DFT results

compound & symmetry & functional & dNN(Cu–O) [Å] & dNN(Ag–O) [Å] \\
\hline
Cu2AgO4 & I41/a & r2SCAN & 1.84 & 2.10 \\